Calculated properties

Formula & System & Functional & Remark & Result \\
\hline
N_Si + H near the Si₄O₅N₂/Si(001) interface & 2.1 Å from interface 1 on the Si side & HISS & one site in one model; includes a wider rearrangement of the stack; the passivant doesn't stay bonded at the defect; not checked against measurements & binding energy (positive if bound) relative to a free H atom (charge +1 before and after) 1.71 eV; binding energy (positive if bound) relative to a free H atom (charge 0 before and after) 3.57 eV; binding energy (positive if bound) relative to a free H atom (Fermi level at the VBM of Si) 2.43 eV; binding energy (positive if bound) relative to a free H atom (Fermi level at mid-gap of Si) 3.13 eV; binding energy (positive if bound) relative to a free H atom (Fermi level at the CBM of Si) 3.57 eV \\
an N vacancy with added H near the interface of Al2O3 on GaN(0001) & 6.2 Å into the GaN from interface 2, the N face, (000-1), of GaN against Al2O3 & HISS & one site in one model; the passivant doesn't stay bonded at the defect; not checked against measurements & binding energy (positive if bound) relative to a free H atom (charge +2 before and after) 3.43 eV; binding energy (positive if bound) relative to a free H atom (Fermi level at the VBM of GaN) 2.62 eV; binding energy (positive if bound) relative to a free H atom (Fermi level at mid-gap of GaN) 2.16 eV \\
P on Si's site with added H near the interface of SiO2 on Si(001) (model 3) & 0.3 Å into the Si from interface 1 & r2SCAN & one site in one model; the passivant doesn't stay bonded at the defect; not checked against measurements & binding energy (positive if bound) relative to a free H atom (charge 0 before and after) 3.91 eV; binding energy (positive if bound) relative to a free H atom (Fermi level at the VBM of Si) 3.16 eV; binding energy (positive if bound) relative to a free H atom (Fermi level at mid-gap of Si) 3.54 eV; binding energy (positive if bound) relative to a free H atom (Fermi level at the CBM of Si) 3.91 eV \\
Si on Ga's site with added H near the interface of Al2O3 on cation-terminated In0.5Ga0.5As(001) & 3.7 Å into the In0.5Ga0.5As from interface 1, the upper cation-terminated (001) face of In0.5Ga0.5As against Al2O3 & r2SCAN & one site in one model; the passivant doesn't stay bonded at the defect; includes a wider rearrangement of the stack; not checked against measurements & binding energy (positive if bound) relative to a free H atom (Fermi level at the VBM of In0.5Ga0.5As) 1.73 eV; binding energy (positive if bound) relative to a free H atom (Fermi level at mid-gap of In0.5Ga0.5As) 1.63 eV; binding energy (positive if bound) relative to a free H atom (Fermi level at the CBM of In0.5Ga0.5As) 1.54 eV \\
N_O with added H near the a-HfO₂/a-In₂O₃ interface & depth in a-In₂O₃ = 0.6 Å, relative to interface 1 & HISS & one site in one model; includes a wider rearrangement of the stack; the passivant doesn't stay bonded at the defect; an unsure charge correction; its depth differs with its charge; not checked against measurements & binding energy (positive if bound) relative to a free H atom (charge +4 before and after) 3.21 eV \\
an N vacancy with added H near the interface of Al2SiO5 on GaN(0001) & 1.5 Å into the GaN from interface 1, the Ga face, (0001), of GaN against Al2SiO5 & HSE06 & one site in one model; includes a wider rearrangement of the stack; its depth differs with its charge; not checked against measurements & binding energy (positive if bound) relative to a free H atom (charge -1 before and after) 1.88 eV; binding energy (positive if bound) relative to a free H atom (charge -2 before and after) 2.39 eV \\
C_O with added H near the a-HfO₂/a-InGaZnO₄ interface & depth in a-InGaZnO₄ = 6.1 Å, relative to interface 1 & HSE06 & one site in one model; includes a wider rearrangement of the stack; an unsure charge correction; the passivant doesn't stay bonded at the defect; its depth differs with its charge; not checked against measurements & binding energy (positive if bound) relative to a free H atom (Fermi level at the VBM of amorphous InGaZnO4) 5.32 eV; binding energy (positive if bound) relative to a free H atom (Fermi level at mid-gap of amorphous InGaZnO4) 4.01 eV; binding energy (positive if bound) relative to a free H atom (Fermi level at the CBM of amorphous InGaZnO4) 2.70 eV \\
an O vacancy with added H near the interface of amorphous ZrO2 on amorphous Al2O3 & 0.6 Å into the amorphous ZrO2 from interface 1 & HSE06 & one site in one model; a lower structure may be missing; the passivant doesn't stay bonded at the defect; includes a wider rearrangement of the stack; its depth differs with its charge; not checked against measurements & binding energy (positive if bound) relative to a free H atom (charge +2 before and after) 1.14 eV \\
N_O with added H near the a-Al₂O₃/a-InGa₃Zn₂O₈ interface & depth in a-InGa₃Zn₂O₈ = 6.3 Å, relative to interface 1 & HSE06 & one site in one model; includes a wider rearrangement of the stack; its depth differs with its charge; not checked against measurements & binding energy (positive if bound) relative to a free H atom (charge +2 before and after) 3.74 eV \\
near-interface V_Ga-H defect at Si₃N₄ on the polar faces of Al₀.₂₅Ga₀.₇₅N & depth 3.2 Å in Al₀.₂₅Ga₀.₇₅N from interface 1 between metal-polar (0001) Al₀.₂₅Ga₀.₇₅N and Si₃N₄ & HISS & one site in one model; a broken-symmetry spin state; not checked against measurements & binding energy (positive if bound) relative to a free H atom (charge +1 before and after) 4.81 eV \\
near-interface H-decorated Al_Si defect in the polar-face SiO₂/4H-SiC stack & 0.6 Å inside 4H-SiC from interface 1, SiO₂/4H-SiC on the (0001) Si face & HSE06 & one site in one model; its depth differs with its charge; not checked against measurements & binding energy (positive if bound) relative to a free H atom (charge 0 before and after) 3.78 eV; binding energy (positive if bound) relative to a free H atom (Fermi level at the VBM of 4H-SiC) 3.78 eV; binding energy (positive if bound) relative to a free H atom (Fermi level at mid-gap of 4H-SiC) 2.48 eV; binding energy (positive if bound) relative to a free H atom (Fermi level at the CBM of 4H-SiC) 0.92 eV \\
V_O–H complex near the a-HfO₂/a-SiO₂ interface & depth in a-SiO₂ = 0.8 Å, relative to interface 1 & HISS & one site in one model; a nearby site is lower; a lower state of another sort isn't counted; includes a wider rearrangement of the stack; an unsure charge correction; not checked against measurements & binding energy (positive if bound) relative to a free H atom (Fermi level at the CBM of amorphous HfO2) 3.05 eV \\